Calculated properties

1. PtTeSe4 [C2/m]: r²SCAN+rVV10 exfoliation energy 19.9 meV/Å^2, exfoliation energy 83 meV atom⁻¹, exfoliation energy E_exf referenced to a more stable stacking sequence 21.4 meV/Å^2